rhombohedral TeS₂ (space group R3̄m), biaxially strained by -3% in the (0001) plane, cell otherwise fixed / rVV10 / energy difference ΔE with respect to the unstrained lattice: 17.69 meV atom⁻¹ / mean in-plane stress (negative in compression): -3.929 GPa
SrPd3Au2 (space group P6/mmm) / PET-OMat-S (machine-learned potential) / Hill-averaged shear modulus G_H: 41.64 GPa / Young's modulus E in the Hill approximation: 109.6 GPa / elastic constant C11: 140.4 GPa / elastic constant C12: 64.43 GPa / elastic constant C13: 75.13 GPa / elastic constant C33: 201.4 GPa